First-principles data

Q: What does DFT (r2SCAN) give for CaMnIn4S8 in R3m, rhombohedral?
A: The magnitude of C_Q(Mn) is 1.12 MHz and the highest Mn NQR frequency is 0.334 MHz.

Task: estimate the DFT (r2SCAN) result for LaMgIr2Ga2 in P-3m1, trigonal.
Answer: magnitude of C_Q(Mg) 2.47 MHz, highest Mg NQR frequency 0.741 MHz, electric field gradient V_zz at Ga 9.05 ×10²¹ V/m², EFG asymmetry parameter η at the Ga site 0.00, magnitude of C_Q(Ga) 37.4 MHz and highest Ga NQR frequency 18.7 MHz

Task: estimate the r2SCAN+U result for HfVF6 in Fm-3m, cubic.
Answer: magnitude of C_Q(V) 0.010 MHz, highest V NQR frequency 0.0021 MHz, electric field gradient V_zz at F 7.07 ×10²¹ V/m² and EFG asymmetry parameter η at the F site 0.00

Task: estimate the DFT (r2SCAN) result for HfNbGe in I4/mmm, tetragonal.
Answer: magnitude of C_Q(Nb) 22.4 MHz, highest Nb NQR frequency 3.57 MHz, electric field gradient V_zz at Ge -1.63 ×10²¹ V/m², EFG asymmetry parameter η at the Ge site 0.00, magnitude of C_Q(Ge) 7.75 MHz and highest Ge NQR frequency 1.29 MHz

Task: estimate the DFT (r2SCAN) result for Fe2CoCuN in P4/mmm, tetragonal.
Answer: magnitude of C_Q(N) 0.159 MHz and highest N NQR frequency 0.119 MHz

Task: estimate the r2SCAN+U result for KMoO(PO4)Cl in P4/nmm, tetragonal.
Answer: magnitude of C_Q(Cl) 6.87 MHz and highest Cl NQR frequency 3.44 MHz

Task: estimate the DFT (r2SCAN) result for Ba2Au4Ge3As in P-4m2, tetragonal.
Answer: magnitude of C_Q(As) 77.7 MHz and highest As NQR frequency 38.9 MHz

Q: What does r2SCAN+U give for NaCa2PuBr8 in P2/m, monoclinic?
A: The magnitude of C_Q(Ca) is 0.662 MHz and the highest Ca NQR frequency is 0.139 MHz.

Q: What does r2SCAN+U give for K2CoNpO6 in I4/mmm, tetragonal?
A: The magnitude of C_Q(Co) is 42.9 MHz and the highest Co NQR frequency is 9.12 MHz.

Q: What does DFT (r2SCAN) give for CaIn2HfO6 in R3, rhombohedral?
A: The magnitude of C_Q(Hf) is 881 MHz and the highest Hf NQR frequency is 189 MHz.

Q: What does DFT (r2SCAN) give for HfNb2Fe9 in R-3m, rhombohedral?
A: The magnitude of C_Q(Nb) is 16.4 MHz and the highest Nb NQR frequency is 2.73 MHz.

Q: What does r2SCAN+rVV10 give for Rb2HgZrCl6 in R-3, rhombohedral?
A: The magnitude of C_Q(Zr) is 2.90 MHz, the highest Zr NQR frequency is 0.871 MHz, the electric field gradient V_zz at Cl is 5.05 ×10²¹ V/m², the EFG asymmetry parameter η at the Cl site is 0.29, the magnitude of C_Q(Cl) is 9.98 MHz and the highest Cl NQR frequency is 5.06 MHz.